Calculated properties

compound, case, functional, remark, result
protonolysis reaction SnCl2F2(g) + HF(g) → SnClF3(g) + HCl(g), -, ωB97M-V//ωB97X-D3(BJ), -, 298 K reaction enthalpy 33.6 kJ mol⁻¹; ΔG of reaction at 100 °C and 1 bar 33.6 kJ mol⁻¹; ΔG of reaction at 200 °C and 1 bar 33.5 kJ mol⁻¹; ΔG of reaction at 300 °C and 1 bar 33.4 kJ mol⁻¹; ΔG of reaction at 400 °C and 1 bar 33.4 kJ mol⁻¹
addition reaction WOF4 + H2S → W(OH)(SH)F4 in the gas phase, -, r2SCAN-D4//ωB97X-D3(BJ), not checked against measurements, 298 K reaction enthalpy 16.1 kJ mol⁻¹
gas-phase reaction Ru(C2H5)Cp(CO)2 + Si(CH3)(OSiH3)3 → Ru(C2H5)(CH3)(CO)2 + Si(OSiH3)3(cyclo[CHCHCHCHCH]), second reactant: a molecular model of a methyl; surface modeled: a low-k organosilicate, PW6B95-D3(BJ)//ωB97X-D3(BJ) (ωB97X-V for some structures), not checked against measurements, 298 K reaction enthalpy 235.6 kJ mol⁻¹
protonolysis reaction AlF3(g) + CH3CH2OH(g) → Al(CH3CH2O)F2(g) + HF(g), -, PW6B95-D3(BJ)//ωB97X-D3(BJ), -, 298 K reaction enthalpy 39.2 kJ mol⁻¹
protonolysis reaction MoI4(g) + HCOOH(g) → Mo(HCOO)I3(g) + HI(g), -, PW6B95-D3(BJ)//ωB97X-D3(BJ), the same calculation in ωB97M-V missed its lab check on transition metals' reaction enthalpies, 298 K reaction enthalpy 37.7 kJ mol⁻¹
gas-phase ligand exchange AlH(CH3)2 + Si(CH3)3(N(CH3)2) → AlH(N(CH3)2)(CH3) + Si(CH3)4, -, PBE0-D3(BJ)//ωB97X-D3(BJ), not checked against measurements, 298 K reaction enthalpy -44.2 kJ mol⁻¹
gas-phase ligand metathesis Pt(acac)2 + SiCl4 → Pt(acac)Cl + SiCl3OC(CH3)(CHC(CH3)(O)), acac: acetylacetonate, r2SCAN-D4//ωB97X-D3(BJ), not checked against measurements, 298 K reaction enthalpy 153.3 kJ mol⁻¹
the gas-phase ligand exchange SiH2I2 + Si(CH3)3(N(CH3)2) → SiH2IN(CH3)2 + SiI(CH3)3, -, PW6B95-D3(BJ)//ωB97X-D3(BJ), not checked against measurements, 298 K reaction enthalpy -34.6 kJ mol⁻¹
the gas-phase oxidative addition Rh(Me-amd)(CO)2 + H2S → RhH(Me-amd)(SH)(CO)2, "Me-amd: N,N'-dimethylacetamidinate", PW6B95-D3(BJ)//ωB97X-D3(BJ), "the same calculation in ωB97M-V missed its lab check on transition metals' reaction enthalpies; a species has a lower, rearranged form", 298 K reaction enthalpy 18.7 kJ mol⁻¹
the gas-phase abstraction Cu(P(CH3)3)(acac) + H → Cu(P(CH2)(CH3)2)(acac) + H2, acac: acetylacetonate, PW6B95-D3(BJ)//ωB97X-D3(BJ), the same calculation in ωB97M-V missed its lab check on transition metals' reaction enthalpies, 298 K reaction enthalpy -27.8 kJ mol⁻¹
gas-phase abstraction Co(acac)2 + Cl → Co(CH3C(O)CHC(CH2)O)(acac) + HCl, acac: acetylacetonate, ωB97M-V//ωB97X-D3(BJ), this method missed its lab check on transition metals' reaction enthalpies, 298 K reaction enthalpy -37.2 kJ mol⁻¹; ΔG of reaction at 100 °C and 1 bar -46.9 kJ mol⁻¹; ΔG of reaction at 200 °C and 1 bar -50.0 kJ mol⁻¹; ΔG of reaction at 300 °C and 1 bar -53.2 kJ mol⁻¹; ΔG of reaction at 400 °C and 1 bar -56.4 kJ mol⁻¹
the gas-phase ligand exchange Rh(acac)(cod) + SiH(CH3)3 → RhH(cod) + Si(CH3)3(OC(CH3)(CHC(CH3)(O))), "acac: acetylacetonate, cod: 1,5-cyclooctadiene", PW6B95-D3(BJ)//ωB97X-D3(BJ), not checked against measurements, 298 K reaction enthalpy 125.5 kJ mol⁻¹
gas-phase insertion Al(CH3CH(CH3)O)(CH3)2 + SiHCl → Al(CH3CH(CH3)O)(SiHClCH3)(CH3), -, PBE0-D3(BJ)//ωB97X-D3(BJ), -, 298 K reaction enthalpy -209.0 kJ mol⁻¹
gas-phase ligand-exchange reaction Rh(CH3)Cl2 + Al(CH3)3 → Rh(CH3)2Cl + Al(CH3)2Cl, -, ωB97M-V//ωB97X-D3(BJ), not checked against measurements, 298 K reaction enthalpy -111.6 kJ mol⁻¹; ΔG of reaction at 100 °C and 1 bar -110.1 kJ mol⁻¹; ΔG of reaction at 200 °C and 1 bar -110.2 kJ mol⁻¹; ΔG of reaction at 300 °C and 1 bar -110.5 kJ mol⁻¹; ΔG of reaction at 400 °C and 1 bar -110.8 kJ mol⁻¹
the gas-phase protolysis Ta(CH3)2(OH)Cl2 + H2O → Ta(CH3)(OH)2Cl2 + CH4, -, ωB97M-V//ωB97X-D3(BJ), this method missed its lab check on transition metals' reaction enthalpies, 298 K reaction enthalpy -147.1 kJ mol⁻¹; ΔG of reaction at 100 °C and 1 bar -140.8 kJ mol⁻¹; ΔG of reaction at 200 °C and 1 bar -139.1 kJ mol⁻¹; ΔG of reaction at 300 °C and 1 bar -137.5 kJ mol⁻¹; ΔG of reaction at 400 °C and 1 bar -135.7 kJ mol⁻¹
protonolysis reaction Sn(NH2)Cl3(g) + NH3(g) → Sn(NH2)2Cl2(g) + HCl(g), -, r2SCAN-D4//ωB97X-D3(BJ), -, 298 K reaction enthalpy 69.7 kJ mol⁻¹